compound & space group & theory & phonon-limited resistivity at 300 K [μΩ cm] \\
\hline
KGa$_{2}$Al$_{2}$ & I4/mmm & PBEsol & 13.6 \\
CsRu$_{2}$As$_{2}$ & I4/mmm & r2SCAN & 32.5 \\